Computed values

Crystal & System & Functional & Remark & Oxygen-17 isotropic hyperfine coupling (HFC) [MHz] & Smallest-magnitude principal component of the oxygen-17 hyperfine interaction [MHz] & ¹⁷O hyperfine principal value (intermediate in magnitude) [MHz] & ¹⁷O HFC tensor principal value of greatest magnitude [MHz] \\
\hline
amorphous ternary oxide containing indium and zinc in a mole ratio of 1 to 2 & O atom (neighbours Zn at 1.93 Å (which has 4 O), Zn at 1.93 Å (3 O), Zn at 1.95 Å (4 O), Zn at 2.06 Å (4 O); 3.12 Å from the defect) at an O vacancy (charge +1; the missing O was bonded to 1 In and 2 Zn; nearest metals Zn at 1.9 Å, Zn at 1.9 Å, In at 2.1 Å, Zn at 3.3 Å and Zn at 3.4 Å) & DFT-r2SCAN & not checked against measurements; a learned potential made the glass; this form is never the stable one in HSE06 & -28.9 & -19.1 & -19.2 & -48.3 \\
low-density amorphous structure of InGaZnO4 at 5.24 grams per cubic centimetre & O atom (neighbours Zn at 1.92 Å (which has 4 O), In at 2.16 Å (5 O), In at 2.38 Å (4 O), In at 2.41 Å (6 O); 2.63 Å from the defect) at an O vacancy holding one H (charge 0; as H on metal; the missing O was bonded to 2 In and 2 Zn; nearest metals In at 2.1 Å, Zn at 2.4 Å, In at 2.4 Å, Zn at 2.6 Å and Ga at 4.1 Å) & DFT-r2SCAN & not checked against measurements; a learned potential made the glass; this form is never the stable one in HSE06 & -52.0 & -40.4 & -40.9 & -74.8 \\
amorphous phase of In-Ga-Zn-O with 1:3:6 cation stoichiometry & O atom (neighbours Ga at 1.83 Å (which has 3 O), Zn at 1.97 Å (4 O), Zn at 2.01 Å (4 O), Zn at 2.22 Å (4 O); 3.1 Å from the defect) at an O vacancy (charge +1; the missing O was bonded to 1 Ga and 3 Zn; nearest metals Zn at 1.8 Å, Ga at 1.8 Å, Zn at 2.4 Å, Zn at 2.7 Å and Zn at 3.3 Å) & LAK on r²SCAN geometries & not checked against measurements; a learned potential made the glass; this form is never the stable one in HSE06 & -32.8 & -20.5 & -20.8 & -57.0 \\
amorphous ternary oxide containing indium and gallium in a mole ratio of 1 to 5 & O atom (neighbours Ga at 1.88 Å (which has 4 O), Ga at 1.95 Å (6 O), In at 2.08 Å (5 O); H at 2.21 Å; 2.21 Å from the defect) at an O vacancy holding two H (charge +1; as two H on metals; the missing O was bonded to 1 In and 3 Ga; nearest metals Ga at 2.1 Å, Ga at 2.3 Å, In at 2.3 Å, Ga at 2.9 Å and In at 3.6 Å) & HSE06 on r²SCAN geometries & a learned potential made the glass; the structure isn't a minimum in HSE06; this form is never the stable one in HSE06 & -25.4 & -9.7 & -10.2 & -56.4 \\
amorphous ternary oxide containing indium and zinc in a mole ratio of 2 to 1 & O atom (neighbours Zn at 1.95 Å (which has 4 O), In at 2.10 Å (6 O), In at 2.14 Å (6 O); H at 2.27 Å; 2.27 Å from the defect) at interstitial H (charge 0; as H on metal; nearest metals Zn at 1.8 Å, Zn at 1.9 Å, Zn at 2.4 Å, In at 2.6 Å and In at 2.9 Å) & LAK on r²SCAN geometries & a learned potential made the glass; the structure isn't a minimum in HSE06; this form is never the stable one in HSE06 & -46.0 & -16.0 & -16.0 & -105 \\
amorphous phase of In-Ga-Zn-O with 1:1:2 cation stoichiometry & O atom (neighbours Ga at 1.87 Å (which has 3 O), Zn at 1.95 Å (4 O), Zn at 2.07 Å (4 O), In at 2.31 Å (6 O); 3.16 Å from the defect) at an O vacancy (charge +1; the missing O was bonded to 1 Ga and 2 Zn; nearest metals Ga at 1.8 Å, Zn at 2.0 Å, Zn at 2.4 Å, Zn at 3.5 Å and Zn at 3.7 Å) & DFT-r2SCAN & not checked against measurements; a learned potential made the glass; this form is never the stable one in HSE06 & -42.8 & -32.4 & -32.7 & -63.3 \\
amorphous phase of In-Ga-Zn-O with 1:1:4 cation stoichiometry & O atom (neighbours Ga at 1.84 Å (which has 3 O), Zn at 1.96 Å (4 O), Zn at 1.97 Å (4 O), Zn at 2.16 Å (4 O); 2.79 Å from the defect) at an O vacancy (charge +1; the missing O was bonded to 2 Ga and 2 Zn; nearest metals Ga at 1.8 Å, Ga at 1.9 Å, Zn at 2.5 Å, Zn at 2.7 Å and Zn at 3.3 Å) & HSE06 on r²SCAN geometries & not checked against measurements; a learned potential made the glass; it may ionize in a larger cell; this form is never the stable one in HSE06 & -58.2 & -47.9 & -48.2 & -78.4 \\
amorphous ternary oxide containing indium and zinc in a mole ratio of 1 to 1 & O atom (neighbours Zn at 2.02 Å (which has 4 O), Zn at 2.02 Å (4 O), Zn at 2.06 Å (4 O), In at 2.14 Å (4 O); 2.36 Å from the defect) at an O vacancy (charge +1; the missing O was bonded to 2 In and 2 Zn; nearest metals Zn at 1.9 Å, In at 2.0 Å, In at 2.1 Å, Zn at 2.3 Å and Zn at 3.1 Å) & DFT-r2SCAN & not checked against measurements; a learned potential made the glass; it may ionize in a larger cell; this form is never the stable one in HSE06 & -53.5 & -45.4 & -45.5 & -69.5 \\
amorphous phase of In-Ga-Zn-O with 2:1:1 cation stoichiometry & O atom (neighbours Ga at 1.86 Å (which has 4 O), Ga at 1.93 Å (5 O), In at 2.20 Å (4 O); 3.37 Å from the defect) at an O vacancy (charge +1; the missing O was bonded to 2 In and 1 Ga; nearest metals In at 2.0 Å, In at 2.1 Å, Ga at 2.8 Å, Zn at 3.7 Å and Ga at 3.8 Å) & DFT-r2SCAN & not checked against measurements; a learned potential made the glass; this form is never the stable one in HSE06 & -41.3 & -31.6 & -31.8 & -60.4 \\
amorphous ternary oxide containing gallium and zinc in a mole ratio of 1 to 1 & O atom (neighbours Ga at 1.83 Å (which has 3 O), Zn at 1.94 Å (4 O), Zn at 1.98 Å (4 O); 2.82 Å from the defect) at an O vacancy holding one H (charge 0; as H on metal; the missing O was bonded to 2 Ga and 1 Zn; nearest metals Zn at 1.8 Å, Ga at 1.9 Å, Ga at 2.1 Å, Zn at 3.4 Å and Ga at 3.5 Å) & HSE06 on r²SCAN geometries & not checked against measurements; a learned potential made the glass; this form is never the stable one in HSE06 & -30.0 & -19.0 & -19.2 & -52.0 \\
amorphous form of Ga2O3 & O atom (neighbours Ga at 1.79 Å (which has 3 O), Ga at 1.90 Å (5 O), Ga at 2.21 Å (5 O); 2.64 Å from the defect) at an O vacancy holding one H (charge 0; as H on metal; the missing O was bonded to 3 Ga; nearest metals Ga at 1.1 Å, Ga at 1.8 Å, Ga at 3.0 Å, Ga at 3.5 Å and Ga at 3.7 Å) & DFT-r2SCAN & not checked against measurements; a learned potential made the glass; this form is never the stable one in HSE06 & -36.6 & -17.9 & -18.8 & -73.0 \\
amorphous Ga-Zn oxide (Ga:Zn = 5:1) & O atom (neighbours Ga at 1.86 Å (which has 4 O), Ga at 1.98 Å (5 O), Ga at 2.04 Å (5 O), Ga at 2.28 Å (4 O); 4.73 Å from the defect) at an O vacancy (charge +1; the missing O was bonded to 2 Ga and 1 Zn; nearest metals Ga at 1.7 Å, Ga at 2.5 Å, Zn at 2.8 Å, Ga at 3.4 Å and Ga at 3.6 Å) & DFT-r2SCAN & not checked against measurements; a learned potential made the glass; it may ionize in a larger cell; this form is never the stable one in HSE06 & -87.0 & -78.0 & -78.0 & -104 \\
amorphous ternary oxide containing gallium and zinc in a mole ratio of 1 to 2 & O atom (neighbours Ga at 1.82 Å (which has 3 O), Zn at 1.92 Å (4 O), Zn at 2.04 Å (5 O); 2.93 Å from the defect) at an O vacancy (charge +1; the missing O was bonded to 2 Ga and 2 Zn; nearest metals Zn at 1.7 Å, Ga at 1.8 Å, Ga at 2.2 Å, Zn at 2.9 Å and Ga at 3.6 Å) & HSE06 on r²SCAN geometries & not checked against measurements; a learned potential made the glass; this form is never the stable one in HSE06 & -36.6 & -22.6 & -22.8 & -64.4 \\
amorphous phase of In-Ga-Zn-O with 1:4:1 cation stoichiometry & O atom (neighbours Ga at 1.87 Å (which has 4 O), Ga at 1.87 Å (3 O), Ga at 2.13 Å (5 O), In at 2.56 Å (6 O); 2.9 Å from the defect) at an O vacancy (charge +1; the missing O was bonded to 3 Ga and 1 Zn; nearest metals Ga at 1.7 Å, Ga at 2.0 Å, Ga at 2.4 Å, Zn at 2.6 Å and Ga at 3.6 Å) & DFT-r2SCAN & not checked against measurements; a learned potential made the glass; this form is never the stable one in HSE06 & -29.6 & -18.6 & -18.8 & -51.4 \\
amorphous ternary oxide containing gallium and zinc in a mole ratio of 1 to 5 & O atom (neighbours Ga at 1.88 Å (which has 3 O), Zn at 2.03 Å (4 O), Zn at 2.04 Å (4 O), Zn at 2.10 Å (4 O); 3.47 Å from the defect) at an O vacancy holding one H (charge 0; as H on metal; the missing O was bonded to 1 Ga and 3 Zn; nearest metals Ga at 1.7 Å, Zn at 2.0 Å, Zn at 2.0 Å, Zn at 2.2 Å and Zn at 3.1 Å) & LAK on r²SCAN geometries & not checked against measurements; a learned potential made the glass; this form is never the stable one in HSE06 & -49.3 & -38.0 & -38.2 & -71.7 \\
amorphous phase of In-Ga-Zn-O with 5:1:3 cation stoichiometry & O atom (neighbours Ga at 1.86 Å (which has 5 O), Zn at 2.01 Å (4 O), In at 2.19 Å (6 O), In at 2.52 Å (6 O); 2.33 Å from the defect) at interstitial H (charge 0; as H on metal; nearest metals Zn at 1.8 Å, In at 2.0 Å, In at 2.7 Å, Zn at 2.9 Å and Zn at 3.6 Å) & DFT-r2SCAN & a learned potential made the glass; the structure isn't a minimum in HSE06; this form is never the stable one in HSE06 & -30.0 & -13.4 & -13.6 & -62.9 \\
amorphous ternary oxide containing indium and zinc in a mole ratio of 1 to 3 & O atom (neighbours Zn at 1.94 Å (which has 4 O), Zn at 1.98 Å (4 O), Zn at 2.08 Å (4 O), In at 2.13 Å (3 O); 4.25 Å from the defect) at an O vacancy holding one H (charge 0; as H on metal; the missing O was bonded to 2 In and 2 Zn; nearest metals Zn at 2.0 Å, In at 2.1 Å, In at 2.4 Å, Zn at 3.0 Å and Zn at 3.1 Å) & HSE06 on r²SCAN geometries & not checked against measurements; a learned potential made the glass; this form is never the stable one in HSE06 & -39.4 & -27.0 & -27.4 & -63.8 \\
amorphous phase of In-Ga-Zn-O with 3:2:1 cation stoichiometry & O atom (neighbours Ga at 1.82 Å (which has 5 O), Zn at 2.00 Å (5 O), In at 2.14 Å (6 O); 8.02 Å from the defect) with the most spin in its sphere at interstitial H (charge 0; as H on metal; nearest metals Ga at 1.8 Å, In at 2.0 Å, Zn at 2.4 Å, In at 2.5 Å and Ga at 2.8 Å) & HSE06 on r²SCAN geometries & a learned potential made the glass; the structure isn't a minimum in HSE06; this form is never the stable one in HSE06 & -10.9 & 13.2 & 13.3 & -59.1 \\
amorphous phase of In-Ga-Zn-O with 1:2:1 cation stoichiometry & O atom (neighbours Ga at 1.89 Å (which has 4 O), Zn at 1.95 Å (4 O), Zn at 1.99 Å (4 O); 2.45 Å from the defect) with the most spin in its sphere at interstitial H (charge 0; as H on metal; nearest metals Zn at 1.6 Å, Ga at 2.6 Å, Zn at 3.2 Å, Ga at 3.4 Å and In at 3.4 Å) & DFT-r2SCAN & a learned potential made the glass; the structure isn't a minimum in HSE06; this form is never the stable one in HSE06 & -69.0 & -23.0 & -24.0 & -159 \\
amorphous ternary oxide containing indium and gallium in a mole ratio of 1 to 1 & O atom (neighbours Ga at 1.80 Å (which has 4 O), Ga at 2.08 Å (5 O), In at 2.14 Å (4 O); 3.62 Å from the defect) at an O vacancy holding one H (charge 0; as H on metal; the missing O was bonded to 2 In and 1 Ga; nearest metals Ga at 1.8 Å, In at 2.3 Å, In at 2.6 Å, In at 3.7 Å and In at 3.7 Å) & LAK on r²SCAN geometries & not checked against measurements; a learned potential made the glass; it may ionize in a larger cell; this form is never the stable one in HSE06 & -97.0 & -84.0 & -84.0 & -124 \\
amorphous In-Ga-Zn oxide (In:Ga:Zn = 2:1:2) & O atom (neighbours Ga at 1.88 Å (which has 3 O), In at 2.17 Å (5 O), In at 2.18 Å (6 O), Zn at 2.44 Å (6 O); 3.19 Å from the defect) at an O vacancy holding one H (charge 0; as H on metal; the missing O was bonded to 3 In and 1 Ga; nearest metals Ga at 1.8 Å, In at 2.4 Å, In at 2.5 Å, In at 2.6 Å and Ga at 3.4 Å) & HSE06 on r²SCAN geometries & not checked against measurements; a learned potential made the glass; it may ionize in a larger cell; this form is never the stable one in HSE06 & -52.7 & -41.3 & -42.0 & -74.8 \\
amorphous ternary oxide containing indium and gallium in a mole ratio of 1 to 2 & O atom (neighbours Ga at 1.84 Å (which has 4 O), Ga at 1.93 Å (4 O), Ga at 1.95 Å (4 O); 2.48 Å from the defect) at an O vacancy (charge +1; the missing O was bonded to 1 In and 2 Ga; nearest metals In at 1.9 Å, Ga at 1.9 Å, Ga at 2.3 Å, Ga at 3.1 Å and Ga at 3.7 Å) & DFT-r2SCAN & not checked against measurements; a learned potential made the glass; this form is never the stable one in HSE06 & -81.0 & -72.0 & -73.0 & -98.0 \\
amorphous In-Ga-Zn oxide (In:Ga:Zn = 4:1:1) & O atom (neighbours In at 2.07 Å (which has 5 O), In at 2.08 Å (5 O), In at 2.14 Å (6 O); 2.42 Å from the defect) at an O vacancy (charge +1; the missing O was bonded to 3 In and 1 Zn; nearest metals In at 2.0 Å, In at 2.3 Å, Zn at 2.4 Å, In at 2.4 Å and Zn at 3.2 Å) & LAK on r²SCAN geometries & not checked against measurements; a learned potential made the glass; it may ionize in a larger cell; this form is never the stable one in HSE06 & -51.9 & -44.1 & -44.3 & -67.3 \\
amorphous In-Ga-Zn oxide (In:Ga:Zn = 3:1:2) & O atom (neighbours Zn at 1.83 Å (which has 3 O), In at 2.07 Å (6 O), In at 2.08 Å (5 O); 2.52 Å from the defect) at an O vacancy holding two H (charge +1; as two H on metals; the missing O was bonded to 2 In, 1 Ga and 1 Zn; nearest metals In at 2.1 Å, In at 2.1 Å, Ga at 2.3 Å, Zn at 2.8 Å and Ga at 3.3 Å) & DFT-r2SCAN & a learned potential made the glass; this form is never the stable one in HSE06 & -20.8 & 2.8 & 2.9 & -68.2 \\
amorphous phase of In-Ga-Zn-O with 10:1:1 cation stoichiometry & O atom (neighbours Ga at 1.91 Å (which has 4 O), In at 2.12 Å (5 O), In at 2.19 Å (5 O); H at 2.20 Å; 2.2 Å from the defect) at interstitial H (charge 0; as H on metal; nearest metals Zn at 1.7 Å, In at 2.2 Å, In at 2.8 Å, In at 3.0 Å and Ga at 3.2 Å) & DFT-r2SCAN & a learned potential made the glass; the structure isn't a minimum in HSE06; this form is never the stable one in HSE06 & -53.0 & -27.0 & -28.0 & -103 \\
amorphous In-Ga-Zn oxide (In:Ga:Zn = 1:3:2) & O atom (neighbours Ga at 1.81 Å (which has 4 O), Ga at 1.84 Å (4 O), Zn at 1.97 Å (4 O); 2.55 Å from the defect) at interstitial H (charge 0; as H on metal; nearest metals Zn at 1.7 Å, Ga at 2.8 Å, Ga at 2.8 Å, Zn at 3.0 Å and Zn at 3.1 Å) & HSE06 on r²SCAN geometries & a learned potential made the glass; the structure isn't a minimum in HSE06; this form is never the stable one in HSE06 & -54.9 & -46.0 & -46.1 & -72.5 \\
amorphous In-Ga-Zn oxide (In:Ga:Zn = 4:2:3) & O atom (neighbours Ga at 1.92 Å (which has 3 O), Ga at 2.02 Å (5 O), In at 2.19 Å (6 O), In at 2.22 Å (6 O); 2.96 Å from the defect) at an O vacancy (charge +1; the missing O was bonded to 1 In, 1 Ga and 1 Zn; nearest metals Ga at 1.7 Å, Zn at 1.9 Å, In at 2.1 Å, In at 3.2 Å and Ga at 3.3 Å) & LAK on r²SCAN geometries & not checked against measurements; a learned potential made the glass; this form is never the stable one in HSE06 & -34.0 & -27.0 & -27.2 & -47.9 \\
amorphous ternary oxide containing indium and zinc in a mole ratio of 1 to 5 & O atom (neighbours Zn at 1.91 Å (which has 4 O), Zn at 1.91 Å (4 O), In at 2.07 Å (6 O); H at 2.29 Å; 2.29 Å from the defect) at interstitial H (charge 0; as H on metal; nearest metals Zn at 1.8 Å, In at 2.0 Å, Zn at 2.8 Å, Zn at 2.9 Å and Zn at 3.0 Å) & DFT-r2SCAN & a learned potential made the glass; the structure isn't a minimum in HSE06; this form is never the stable one in HSE06 & -35.8 & -13.3 & -13.6 & -80.4 \\
amorphous ternary oxide containing indium and gallium in a mole ratio of 3 to 1 & O atom (neighbours In at 2.04 Å (which has 4 O), In at 2.11 Å (6 O), In at 2.15 Å (5 O); 3.33 Å from the defect) at an O vacancy (charge +1; the missing O was bonded to 4 In; nearest metals In at 2.0 Å, In at 2.3 Å, In at 2.6 Å, In at 3.4 Å and In at 3.9 Å) & HSE06 on r²SCAN geometries & not checked against measurements; a learned potential made the glass; it may ionize in a larger cell; this form is never the stable one in HSE06 & -37.2 & -27.1 & -27.7 & -56.8 \\
amorphous In-Ga oxide (In:Ga = 2:1) & O atom (neighbours In at 2.11 Å (which has 5 O), In at 2.17 Å (4 O), In at 2.18 Å (6 O), In at 2.29 Å (6 O); 3.33 Å from the defect) at an O vacancy (charge +1; the missing O was bonded to 2 In and 1 Ga; nearest metals In at 1.8 Å, In at 2.1 Å, Ga at 2.6 Å, Ga at 3.2 Å and Ga at 3.4 Å) & DFT-r2SCAN & not checked against measurements; a learned potential made the glass; this form is never the stable one in HSE06 & -33.3 & -25.3 & -25.4 & -49.2 \\